Calculated properties

1. bare Mo(110) vs. methylated a-SiO2 as a SiOCH model (2.8 nm⁻² Si-CH3, 1.4 nm⁻² OH), initial uptake of bis(ethylcyclopentadienyl)ruthenium after the inhibitor aniline (100 Pa; a layer with a one-molecule gap in each cell wherever it stays), at 10 Pa precursor: transition-state theory on rev-vdW-DF2//r2SCAN+rVV10 (no better than guessing on published processes) (remark: this method missed its lab check on sticking probabilities; first steps on ideal surfaces, not a film's selectivity; one patch of a glass that a learned potential made; the slab may have a lower form; this approach missed its lab check on selectivity; uptake on SiOCH is rough) lg of the substrate-to-substrate uptake rate ratio, Mo(110) divided by SiOCH, T = 250 °C 17.8, lg of the substrate-to-substrate uptake rate ratio, Mo(110) divided by SiOCH, T = 350 °C 15.0